[r²SCAN+rVV10] single Rh adatom at an Ge-substituted A-type step of Rh(111), with every second edge atom replaced by Ge (remark: the adatom is metastable, as it's lower once it enters or rearranges the surface; the slab's magnetism may be an artefact; the added element's arrangement is assumed): energy at the step's foot relative to the terrace = -1.248 eV